Crystal & Case & Theory & Remark & Bader charge on W in the ground state [e] & Bader charge of W with the core hole (hole charge included) [e] \\
\hline
bare W(110) & surface W atom (bonded to H and 10 W, and to Si of the adsorbate; level with the adsorbate-free surface's top heavy atom) beside reacted SiH2I2 (split into SiH2 (on W) and 2 × I (on W)), coverage 0.88 per nm² & r²SCAN on r²SCAN+rVV10 geometries & other products may be lower & 0.11 & -0.54 \\